Simulation summary

Q: What does r²SCAN give for CdHg3Zn2Te6 (space group P3m1)?
A: The volume is 33.2 Å³ per atom.

Task: estimate the rSCAN result for HfV3Si8 (space group Amm2) (-1.5% uniaxial deformation along [001]).
Answer: density of states within about 0.4 eV of the Fermi level 0.480 states/eV per atom

Task: estimate the GGA-PBEsol result for LaHO2 (space group P21/m) (-4.5% (001) biaxial strain).
Answer: hole mass (harmonic mean over directions) 3.171 m_e, energy relative to the unstrained cell 27.78 meV/atom and mean in-plane stress, positive in tension -7.697 GPa

Q: What does GGA-PBE give for LiAu2 (space group P-3m1)?
A: The formation energy is -0.34 eV per atom.

Task: estimate the SevenNet-l3i5 (machine-learned potential) result for AlBN2 (space group C2/m) (remark: doubtful: it includes the strain energy of another functional's geometry).
Answer: formation energy -0.84 eV per atom

Task: estimate the GGA-PBE result for TiTa (space group Cmmm) (remark: doubtful: it includes the strain energy of another functional's geometry).
Answer: formation energy 0.08 eV per atom

Task: estimate the PET-OMat-S+D3(BJ) (machine-learned potential) result for Bi2Sb2Se3Te3 (space group Cm).
Answer: lowest optical phonon at the zone centre (negative if imaginary) 26.24 cm⁻¹

Task: estimate the PET-OMat-S (machine-learned potential) result for W2MoReS8 (space group Pmm2) (remark: doubtful: it includes the strain energy of another functional's geometry).
Answer: formation energy -0.72 eV per atom